At the rev-vdW-DF2 level, the band of the bend of SH bonded to Zn (one mode per cell) at the reacting site before the step S-H* + HfCl4 → S-HfCl3* + HCl on zinc-blende ZnS(110), with one H2S for each top Zn, a third of them split into SH and H (1.2 nm² cell) (remark: not checked against measurements) shows an IR band intensity per simulation cell (electric field along the surface normal) of 4.3 km/mol.

According to DD-PBE0 on r²SCAN geometries, an Rh atom inserted into amorphous Sc2O3 (charge q = +3, EF − E_VBM = Eg/2, mean of the per-cell minimum-energy sites) (remark: not checked against measurements; a learned potential made the glass) has an insertion energy relative to an isolated Rh atom of -2.08 eV.

At the DFT (LDA) level, layered hexagonal phase of ZnO containing lithium at 4.17% and yttrium at 4.17% of the cation sites, constrained to stay flat (cell and ions relaxed to zero stress, single Zn44Li2Y2O48 SQS cell) (remark: not checked against measurements) shows an a-axis lattice constant of 3.390 Å and a lattice parameter c of 4.438 Å.

At the RPBE//rev-vdW-DF2 level, the cleavage of SiCl4* into SiCl3* and Cl* on the (111) face of Ni/Si-terminated NiSi predosed with 0.6 iPr-dad per square nanometre (1.54 nm² cell, iPr-dad: 1,4-diisopropyl-1,4-diazabutadiene) (remark: the saddle is mainly another motion than the bond's breaking; the clean surface's cell may differ in width) shows an ETS(covered) − ETS(clean), both relative to the gas phase of -0.09 eV.

According to LAK with a full core hole on r²SCAN geometries, an O atom (neighbours Ga at 1.81 Å (which has 4 O), Ga at 1.86 Å (4 O), Zn at 2.00 Å (4 O)) in underdense amorphous InGaZnO4 of density 5.24 g/cm³ (quenched, defect-free, sample ID 8, 1 eV broadening applied, energy calibrant: measured ZnO peak) (remark: such values missed their lab check; a learned potential made the glass) has a leading-edge position of the O K-edge XAS at σ_abs = 0.25 Mb of 532.56 eV, an O K-edge XAS centroid (528–548 eV) of 538.57 eV, an O K-edge XANES peak energy (peak 1 of 2) of 535.1 eV and an energy position of oxygen K-edge XANES peak 2 of 2 of 538.9 eV.

According to r²SCAN on r²SCAN+rVV10 geometries, the reaction B-O + HBr → B-Br + H-O of one molecule with one B-O bond in borophosphosilicate glass with a 3:2:14 molar ratio of boron to phosphorus to silicon (model composition Si28B6P4O75) (3-bond average, typical sites) (remark: the same calculation in r2SCAN+rVV10 missed its lab check on reaction energies; the glass is a bond-switching model; at some sites the attacked bond doesn't fully break) has an energy of reaction from the separated gas molecule and glass, negative when energetically favored of 1.02 eV.

According to LAK on r²SCAN geometries, P-doped Si3Ge (P-4m2, 1.04% of Si sites substituted, 3.8×10²⁰ cm⁻³) (ordered alloy, neutral dopant array, 4 Si nearest neighbours, unrelaxed cell (undoped r2SCAN lattice), site symmetry -42m, SOC off) (remark: not checked against measurements; another form is close in energy, and other methods may prefer it; the sampled k-points may miss some valleys) has an εF − εc of 0.266 eV.

According to hybrid DFT (HSE06), an O vacancy with added N near the interface of amorphous Al2O3 on amorphous InGaZnO4 (0.7 Å into the amorphous InGaZnO4 from interface 2) (remark: one site in one model; the passivant doesn't stay bonded at the defect; its depth differs with its charge) has a net magnetic moment (spin only) in charge state +5 of 0.00 μB, a closest-neighbor bond length of the N atom, to O, charge state +5 of 1.210 Å and an IAO charge on the nitrogen atom (q = +5) of 0.33 e.

At the DFT (r2SCAN) level, Ti on C's site at the Lomer edge dislocation in cubic C (Fd-3m, no. 227) (Burgers vector 1/2⟨110⟩, line along ⟨110⟩, glide plane (001), core structure: 5/7 ring, one defect per 10.1 Å of line) (remark: the crystal between the cell's cores is strongly sheared) shows a distance between Ti and its closest neighboring atom at the core, charge 0 of 1.88 Å, a Loewdin partial charge of the titanium atom at the dislocation core, for overall defect charge 0 of 1.08 e, a distance from the dislocation core center to the most stable site, q = 0 of 1.2 Å and an excess Voronoi volume of its most stable site in the clean dislocation core, for charge state 0 of 29.4 %.

At the hybrid DFT (HSE06) level, argon in an interstitial position (Ar_i) in Al2MgO4 spinel (remark: a lower state may be missing; the carriers may be the host's own; a charge may not be stable; a further charge may be stable; this method missed its lab check) shows a highest stable charge state of 2 e.

According to G0W0@ωB97X-D3(BJ)//ωB97X-D3(BJ), gaseous BMe(NEtMe) (name: (ethylmethylamido)(methyl)boron) (remark: not checked against measurements) has an IE of occupied level 13, numbered from the top with degenerate levels merged of 20.1 eV, an IE of occupied level 14, numbered from the top with degenerate levels merged of 22.3 eV, an IE of occupied level 15, numbered from the top with degenerate levels merged of 22.3 eV, an IE of occupied level 16, numbered from the top with degenerate levels merged of 24.2 eV and an IE of occupied level 17, numbered from the top with degenerate levels merged of 28.2 eV.

According to DFT (r2SCAN), an O atom (bonded to 1 In, 1 Ga and 2 Zn; 2.56 Å from the defect) at two interstitial H from a split H2 (charge 0; as one H on metal and a hydroxyl; the metals nearest to either H are In at 1.9 Å, Zn at 2.4 Å, Zn at 2.4 Å, Zn at 2.5 Å and Zn at 2.5 Å) in amorphous In-Ga-Zn oxide (In:Ga:Zn = 2:1:2) (remark: such values missed their lab check; a learned potential made the glass) has a ¹⁷O C_Q of 3.43 MHz and a quadrupolar asymmetry parameter ηQ of 0.70.

At the DD-PBE0 on HSE06 geometries level, a complex of lithium in an interstitial position and lithium substituting for gallium (Li_i–Li_Ga) in wurtzite GaN (charge 0, spin 1/2, about Cs symmetry, nucleus: Ga with 4 N at 1.93 to 1.96 Å, 1.94 Å from the atom with the most spin) (remark: the isotropic part lacks core polarization) shows an isotropic hyperfine parameter a(⁶⁹Ga) of -82.5 MHz and a dipolar hyperfine coupling T(⁶⁹Ga) (A∥ = A_iso + 2T) of -1.43 MHz.

According to harmonic transition-state theory on RPBE//rev-vdW-DF2, the reaction Si3H8* → SiH3SiH2SiH2* + H* on Ru/Si-terminated CsCl-type RuSi(110) precovered with 12.3 O per nm² (surface cell area 0.97 nm²) (remark: the surface itself rearranges; the layer rearranges into a lower form than its reference; an adsorbed state may be short-lived; it may split as it lands; the layer has a lower arrangement that the search missed; counts from the reactant's rearranged layer; the search may have missed a lower arrangement of the layer; may include a further rebuilding of the surface; the reactant is unbound in this method, so this means little) has a log10 of the forward rate constant in s⁻¹ at 200 °C of 1.6, a log10 of the forward rate constant in s⁻¹ at 300 °C of 3.3 and a log10 of the forward rate constant in s⁻¹ at 400 °C of 4.5.

At the optB88-vdW//rev-vdW-DF2 level, CHOH adsorbed on Ru(10-15) precovered with 1.2 dmpd per nm² (1.69 nm² cell, dmpd: 2,4-dimethylpentadienyl) (remark: the same calculation in rev-vdW-DF2 missed its lab check on clean surfaces; the clean surface's cell may differ in width) shows a ΔΔE_ads vs. clean surface (positive = weaker binding) of -0.08 eV.

At the HSE06+D3(BJ) level, an O vacancy in the near-interface region of amorphous HfO2 on a single WS2 layer (6.1 Å deep in the a-HfO2 layer measured from interface 2, bonded to 3 Hf) (remark: one site in one model) shows a net magnetic moment (spin only) in charge state +2 of 0.00 μB and a nearest Hf–Hf spacing across the vacancy for q = +2 of 3.85 Å.

At the DFT-PBEsol level, manganese substituting for hafnium (MnHf) in baddeleyite-type HfO2 (charge state -2, 5 unpaired electrons) shows an interatomic distance r(Mn–O) to the 7th closest O atom of 2.40 Å and a k_stretch(Mn–O) for the 7th nearest O of -0.5 eV/Å².

According to rev-vdW-DF2, the reaction Hf(NH2)CpCl3* + H* → Hf(NH2)CpCl2* + HCl* on Hf/N-terminated HfN(100) (remark: this method missed its lab check; a reactant or product has no intact minimum) has an energy barrier measured from the isolated adsorbed reactants of 3.46 eV.

At the PBEsol on HSE06 geometries level, a complex of yttrium substituting for aluminum and silicon substituting for aluminum (YAl–SiAl) in wurtzite AlN (P63mc, no. 186) (charge 0, spin 1/2, about C1 symmetry, nucleus: Al with 4 N at 1.87 to 1.90 Å, 3.13 Å from the atom with the most spin) shows a quadrupole coupling constant CQ(²⁷Al) of -2.51 MHz and a Voronoi spin population of the atom of 0.015 electrons.

At the r²SCAN+rVV10 level, the etch reaction Rh(s) + 3 Hacac(g) → Rh(acac)3(g) + 1.5 H2(g) of Rh (bulk) (Fm-3m) shows a net reaction energy per atom removed of 0.58 eV.

According to DFT (r2SCAN), an O atom (neighbours Zn at 1.92 Å (which has 4 O), Zn at 1.95 Å (3 O), Zn at 1.98 Å (4 O), Zn at 2.05 Å (4 O); 2.71 Å from the defect) at an O vacancy (charge 0; the missing O was bonded to 1 In and 3 Zn; nearest metals Zn at 1.5 Å, Zn at 1.5 Å, In at 2.1 Å, Zn at 2.5 Å and Zn at 3.0 Å) in amorphous InZnO_x (In/Zn = 1/3) (remark: not checked against measurements; a learned potential made the glass; it may ionize in a larger cell; with the core hole its sign may differ) has an initial-state chemical shift of the O 1s binding energy from its mean in the defect-free film of -0.06 eV and an initial-state contribution to the O 1s binding energy shift, referenced to the same atom with no defect present of 0.15 eV.

At the DD-PBE0 on HSE06 geometries level, lead substituting for magnesium (PbMg) in B1 MgO (charge +1, spin 1/2, about Oh symmetry, nucleus: O with 5 Mg at 2.02 to 2.16 Å and 1 Pb at 2.24 Å, 2.24 Å from the atom with the most spin, mean of 6 alike) shows an a_iso(¹⁷O) of -80.7 MHz, an anisotropic ¹⁷O hyperfine coupling constant b (A∥ = a + 2b) of -18.8 MHz, a CQ(¹⁷O) of -1.67 MHz and a Voronoi spin population of the atom of 0.109 electrons.

At the r²SCAN+rVV10 level, a shorted capacitor of tetragonal (P4mm) PbTiO3 (001) between Ag(001) electrodes (16 cation planes thick, ending in TiO2 below and PbO above, fcc Ag strained to fit the film, abrupt single-domain model, polarized toward the top interface, reached by spontaneous reversal from the opposite polarity) (remark: not checked against measurements; the electrode is strained by up to 5.0%) shows a strain normal to the interface at the film's mid-thickness, taking bulk with the same in-plane lattice as zero of -2.1 %.

According to PBEsol ΔSCF on r²SCAN+rVV10 geometries, a C atom (bonded to 2 O) of intact adsorbed CO2 on amorphous Al2O3 with 7.2 F atoms/nm² (coverage 0.90 × 10¹⁴ cm⁻²) (remark: its lab check passed, but had no case like this; one small patch, and a learned potential made the glass; the surface is metastable, as it has a lower form; less sure, as electrons probably drifted into a level that the hole pulls down) has a binding energy Eb of the carbon 1s level with respect to the vacuum level of the surface without adsorbates (calibrated to one measured line) of 298.03 eV.